Calculated properties

Formula; Symmetry; Method; Volume [Å³/atom]
monoclinic CuNbO₄; P2₁/m; r²SCAN; 11.9